Computed values

praseodymium cadmium phosphide (PrCd3P3) (space group P6_3/mmc) by HSE06 with spin-orbit coupling where it matters, averaged at 300 K, over all directions (remark: without spin-orbit coupling) => average effective mass of holes with the HSE06 hybrid functional 0.43 mₑ
Ba3Ru2O9 (space group R-3m) by r2SCAN meta-GGA => stabilisation energy of non-collinear magnetic order with respect to the lowest-energy collinear order 0.0 meV per magnetic atom, energy lowering due to spin noncollinearity with the structure frozen 0.0 meV per magnetic atom, stabilisation energy of non-coplanar magnetic order with respect to the lowest-energy planar or collinear order 0.0 meV per magnetic atom, energy lowering from the trial's own spin structure to the most stable one found, whether collinear or non-collinear 0.0 meV per magnetic atom, net magnetization per magnetic atom after relaxation of the spin directions 0.00 Bohr magnetons, magnetisation μ₀M with spins free to rotate 0.00 T
copper gold telluride (CuAuTe4) (space group P2/c) by r2SCAN+rVV10 => cell volume per atom 26.8 Å^3/atom
Sm-Mg-In compound SmMgIn (space group P-62m), (21-31) surface plane by r2SCAN meta-GGA => γ_surf 1.12 J m⁻²
lanthanum magnesium aluminum sulfide (La3MgAlS7) (space group P6_3) by HSE06 hybrid DFT => calculated E_gap 3.37 eV
calcium lanthanum phosphide (Ca3LaP3) (space group R3c) by r2SCANh => net magnetic moment μ 0.00 μ_B/atom
CsHgHF6 (space group Cm) by r2SCAN meta-GGA => ρ_calc 5.05 g cm⁻³, E_compound − E_competing phases -16 meV per atom, atomisation energy per atom 2.68 eV/atom
Pd20Te7 (space group R-3), (01-12) surface by r2SCAN+rVV10 => workfunction 4.80 eV